tetragonal Mn-Cu-Pt compound MnCuPt6 (space group I4/mmm)
functional: GGA-PBEsol
formation energy: -0.2 eV/atom

tetragonal Ti-Fe-Ga compound Ti3Fe4Ga (space group P4/mmm), biaxial ε∥ = +3%, (001) plane
functional: GGA-PBEsol
volume: 13 Å³/atom

monoclinic NbWMoSe6 (niobium tungsten molybdenum selenide) (space group Cm), external pressure of 1 GPa
functional: GFN1-xTB (tight binding)
density of states within about 0.2 eV of the Fermi level: 0.679 states/eV per atom

monoclinic AlGa5N3Sb3 (space group Cm)
functional: GGA-PBEsol
density of states within about 0.4 eV of the Fermi level: 0.216 states/eV per atom

orthorhombic Ag-Cu-Al compound AgCu3Al8 (space group C222)
functional: GGA-PBEsol
remark: doubtful
density of states within about 0.4 eV of the Fermi level: 0.321 states/eV per atom

cubic Nb-Co-Pt compound NbCo4Pt (space group F-43m), biaxial ε∥ = -1.5%, (001) plane
functional: GGA-PBEsol
density: 12.30 g/cm³
mean distance to the nearest neighbour: 2.425 Å
shortest distance from Co to its first shell of neighbours: 2.287 Å
longest distance from Co to its first shell of neighbours: 2.345 Å
strain normal to the (001) plane: 1.283 %

monoclinic MgGa2HfN4 (magnesium gallium hafnium nitride) (space group P2/m), using the MgSc2HfN4 cell parameters
functional: GGA-PBEsol
median energy of the optical transitions: 5.354 eV

tetragonal YCr2Si2 (yttrium chromium silicide) (space group I4/mmm), biaxial ε∥ = -2%, (001) plane
functional: TM
density of states within about 0.2 eV of the Fermi level: 0.425 states/eV per atom
largest spin moment on one atom: 2.084 μB
energy relative to the unstrained cell: 9.466 meV/atom
mean in-plane stress, positive in tension: -4.952 GPa

rhombohedral Zr-Ir-Co compound Zr2IrCo (space group R-3m)
functional: MACE-MPA-0 (machine-learned potential)
elastic Debye temperature: 253.2 K

trigonal CdHfN2 (cadmium hafnium nitride) (space group P3m1)
functional: r²SCAN
formation energy: -1.0 eV/atom

trigonal ZnMg3SeTe3 (space group P3m1)
functional: GGA-PBEsol
hole mass (harmonic mean over directions): 0.356 m_e
median energy of the optical transitions: 4.849 eV

hexagonal Zr-Ru-Cd compound Zr6RuCd2 (space group P-62m)
functional: OFR2
volume: 21 Å³/atom